Computed values

Compound; System; Method; Result
gaseous RuEt(CO)2; name: dicarbonyl(ethyl)ruthenium; ωB97X-D3(BJ); "shortest Ru-C distance (center to ligand) 1.865 Å; longest Ru-C distance (center to ligand) 2.088 Å; smallest C-Ru-C angle 94 degrees; largest C-Ru-C angle 165 degrees"
gaseous Ru(allyl)(cod); name: (allyl)(1,5-cyclooctadiene)ruthenium; ωB97X-D3(BJ); "shortest Ru-C distance (center to ligand) 2.144 Å; longest Ru-C distance (center to ligand) 2.175 Å; allyl-Ru-cod angle 178 degrees"